First-principles data

Calculations on a neutral indium-site vacancy (site 3 of 3) in In3Ga4AlN8 (space group R3m, no. 160) (48-atom cell) with r2SCAN meta-GGA yield a calculated ε(lowest unoccupied) − ε(highest occupied) of 0.126 eV.
With DFT (PBEsol), we obtain for In3P2As (space group C2, no. 5) a Voigt–Reuss–Hill shear modulus of 30.29 GPa, an E_VRH of 78.33 GPa, a Hill-averaged Poisson ratio of 0.293, a Vickers hardness (empirical model) of 4.574 GPa and a speed of sound (longitudinal, polycrystalline) of 4.516 km/s.
With DFT (PBEsol), we obtain for a Ra2TeH2(101) slab (space group I4/mmm, no. 139) (12.7 Å film) an electron affinity of 0.9 eV.
Calculations on a Na2AgCl3(001) slab (space group Immm, no. 71) (11.7 Å film) with DFT (PBEsol) yield a calculated band gap of 2.5 eV.